DFT results

DFT (r2SCAN) run on HfMoSi in P-62m, (10-10) surface, 6.1 Å film finished: specific surface energy = 2.53 J/m^2
DFT (r2SCAN) run on B2 GaCo, Pd-on-Co substitution (Pd(Co)), 1 in every 16 substituted finished: unit-cell parameter a = 2.871 Å, average nearest-neighbor distance at the 8-coordinate dopant site = 2.565 Å
HSE12 run on SnZrMg in P4/nmm, #129, (001) face, film 7.8 angstroms in thickness (remark: doubtful: it includes the strain energy of another functional's geometry) finished: specific surface energy = 1.29 J/m^2
DFT (r2SCAN) run on AuBa2O2I in R-3m, #166 finished: E_form = -2.14 eV/atom
DFT (PBEsol) run on Mo2STe3, Se substituting for Te (site 2 of 3) in a sheet, 1 in 18 (remark: doubtful) finished: electron affinity = 4.11 eV
PET-OMAD-S (machine-learned potential) run on BiNaK2 in P63/mmc, #194 finished: K0 = 13 GPa
DFT (PBEsol) run on Co5Te6, slab model of the (10-11) surface, t ≈ 11 Å, outermost Te atoms replaced with S finished: avg. NN distance rNN = 2.328 Å, geometric thickness (center to center of the outermost atoms) = 9.196 Å, substituent–host nearest-neighbor distance in the film = 2.115 Å
Stillinger-Weber (force field) run on HgZn3S3Te in Amm2, #38 finished: volume = 23.4 A^3/atom
rVV10 run on ZnNbSc2 in P4/mmm, #123, (110) face, film 8.7 angstroms in thickness (remark: doubtful: it includes the strain energy of another functional's geometry) finished: specific surface energy = 1.41 J/m^2
DFT (PBEsol) run on PdMo2V3 in P4/mmm, #123, (101) face, film 8.7 angstroms in thickness finished: net magnetic moment μ = 0.18 μB per atom
AM05 run on Cu4Ti3Si2 in P-62m, #189, (10-10) face, film 10.5 angstroms in thickness finished: work function Φ = 3.33 eV
hybrid DFT (HSE06) run on GaAlTe3 in Cc finished: calculated energy band gap = 1.43 eV
DFT (r2SCAN) run on Nb3AsP2 in Fdd2, #43, (010) face, film 7.1 angstroms in thickness finished: specific surface energy = 2.03 J/m^2
DFT (PBEsol) run on CrRuP2 in Pmc21, #26, (110) face, film 8.1 angstroms in thickness (remark: doubtful) finished: work function Φ = 5.08 eV
r2SCAN+D3(BJ)+SOC run on Bi2Ti3HfP2 in P3m1, #156, (11-20) face, film 7.3 angstroms in thickness (remark: doubtful: it includes the strain energy of another functional's geometry) finished: specific surface energy = 1.74 J/m^2
hybrid DFT (HSE06) run on InIr2Hf in I4/mmm, #139, neutral vacancy on the Hf sublattice (V(Hf)), cell size N_atoms = 32 finished: density of states within about 0.4 eV of the Fermi energy = 0.269 states/eV per atom
SOGGA run on CoV15 in Cmmm, #65, neutral vacancy on the vanadium sublattice (v(V)) (site 2 of 7), cobalt-rich, 32 atoms/cell (remark: doubtful: it includes the strain energy of another functional's geometry) finished: defect formation enthalpy ΔHf = 3.23 eV
DFT (PBEsol) run on Zn2Ag6Au in C2/m, #12 finished: K0 = 120 GPa
RPA@r2SCAN run on B6P5N in P-62m, #189 finished: E_form = -0.09 eV/atom
r2SCAN+SOC run on Au3Pt in R-3m, #166, (11-20) face, film 8.5 angstroms in thickness finished: work function Φ = 4.99 eV
DFT (PBEsol) run on SrTlO2Br in P21/m, (010) surface, 6.5 Å film finished: electron affinity = 3.37 eV
DFT (r2SCAN) run on Zn4PtMg5 in P4/mmm, #123, neutral vacancy on the Zn sublattice (V(Zn)) (8-fold site), cell size N_atoms = 40 finished: density of states within about 0.4 eV of the Fermi energy = 0.291 states/eV per atom
DFT-LDA run on BiCoO3 in Pnma (remark: doubtful: it includes the strain energy of another functional's geometry) finished: E_form = -1.44 eV/atom
DFT (r2SCAN) run on Al5Pd2Ba in Immm, #71, neutral vacancy on the Pd sublattice (V(Pd)), cell size N_atoms = 32 finished: density of states within about 0.4 eV of the Fermi energy = 0.341 states/eV per atom
DFT-LDA run on Pt3Nb2 in C2/m, #12, Au-on-Pt substitution (Au(Pt)) (next to 8 Nb and 4 Pt), 1 in every 21 substituted (remark: doubtful: it includes the strain energy of another functional's geometry) finished: energy of substitution = 0.96 eV
DFT (PBEsol) run on KLa2TaO6 in R3, Cs substituting for K, 1 in 4 finished: calculated max. energy gap near EF = 3.691 eV, calculated HOMO-LUMO energy gap ΔEHL = 3.691 eV
rev-vdW-DF2 run on WVMo2Se8 in Cm finished: average distance d_avg from V to the 6 nearest atoms = 2.488 Å, average distance d_avg from Mo to the 6 nearest atoms = 2.537 Å
DFT (r2SCAN) run on LiBa2Sr2B3N6 in Fmmm (remark: doubtful: the cell and its end members may not have kept one structure) finished: E_mix (ref. LiSr4B3N6 and LiBa4B3N6, both Im-3m) = -1.122 meV atom⁻¹
DFT-LDA run on Na2MgIrO4 in P2/m, Cl substituting for O (6-fold site), 1 in 16 finished: density of states within about 0.4 eV of the Fermi energy = 0.459 states/eV per atom, total magnetic moment per cell = 0.035 μ_B, maximum spin magnetic moment on a single atom = 0.012 μ_B
hybrid DFT (HSE06) run on SnGeSi2O8 in P2/m, #10, Ga-on-Sn substitution (Ga(Sn)), 1 in every 4 substituted (remark: doubtful: it includes the strain energy of another functional's geometry) finished: energy of substitution = 1.03 eV
DFT (PBEsol) run on CuCaBaO3 in C2/m, #12, (100) face, film 6.2 angstroms in thickness finished: calculated energy band gap = 0.00 eV
WC run on AgLaSb2 in P4/nmm, #129, (100) face, film 4.4 angstroms in thickness (remark: doubtful: it includes the strain energy of another functional's geometry) finished: specific surface energy = 0.89 J/m^2